Computed values

PET-MAD-S 1.6 (machine-learned potential) gives Nb2 Pt1 [I4/mcm] a frequency of the lowest Γ-point optical mode (negative values denote imaginary frequencies) of 89.10 cm^-1.
PBEsol gives Br6 Ca1 Cs2 Mn1 [P3̄m1] a magnetic moment per atom of 0.50 μB/atom.
r2SCAN gives RbKAuAs [P21/m] a frequency of the lowest Γ-point optical mode (negative values denote imaginary frequencies) of 43.28 cm^-1.
r2SCAN predicts that HfScInAl [I4/mmm] (remark: without LO-TO splitting) has a highest-frequency Γ mode without LO–TO splitting of 306 cm^-1.
PBEsol predicts that Cu1 Sn4 [Ccce] (uniaxial strain ∥ [010]: -2%) (remark: doubtful) has an elastic strain energy of 2.619 meV/atom.
HSE06 gives Na2 O6 Te1 Ti1 [R3] (ε_biax = -0.8% in the (0001) plane) a cell volume per atom of 12.3 A^3/atom.
PBEsol predicts that Ca1 Cd2 Te4 Zn1 [I4̄] (remark: without LO-TO splitting) has a highest-frequency Γ mode without LO–TO splitting of 204 cm^-1.
r2SCAN predicts that K3H2Br [P-3m1] has a cell volume per atom of 27.4 A^3/atom.
PBEsol gives Ag4 In3 Sn1 [P6̄m2] (remark: doubtful) a density of states within about 0.2 eV of the Fermi energy of 0.444 states/eV per atom.
BEEF-vdW predicts that Ag4Zn2SnGeS8 [P1] has a cell volume per atom of 23.5 A^3/atom.
B3LYP+SOC gives Al2GeTe [I-42d] (+0.75% shear strain between [100] and [001]) a theoretical minimum direct energy gap of 2.097 eV.
r2SCAN gives Co2 Mg1 Mn1 [P4/mmm] (ε_biax = -1.5% in the (001) plane) a magnetic moment per atom of 1.00 μB/atom.
PET-OMat-S (machine-learned potential) gives Cu1 Mg4 Pd1 [I422] an E_f of -0.33 eV/atom.
r2SCAN gives Cd3 S1 Te4 Zn2 [Cm] (ε_biax = -3.6% in the (010) plane) an elastic strain energy of 20.33 meV/atom and a mean biaxial stress (tension positive) of -2.985 GPa.
PBEsol predicts that IrPb2 [Fm-3m] has a cell volume per atom of 23.9 A^3/atom.
mBEEF gives Si1 Ti3 Zn2 Zr3 [P6̄2m] (remark: doubtful: it relaxed to a cell whose proportions differ from the given one's by over 8%) a cell volume per atom of 17.9 A^3/atom.